CdRhDy4 (F-43m); r²SCAN; mean Bader charge (Dy): 0.95 e; mean Bader charge (Rh): -2.39 e; mean Bader charge (Cd): -1.38 e
IrTiP (Pnma); r²SCAN (remark: metallic, and in good metals electrons carry most of the heat); bulk over shear modulus: 2.23; longitudinal sound speed: 6.01 km/s; transverse sound speed: 3.18 km/s; mean sound speed: 3.56 km/s; Debye temperature: 441 K; minimum lattice thermal conductivity: 1.2 W/(m K)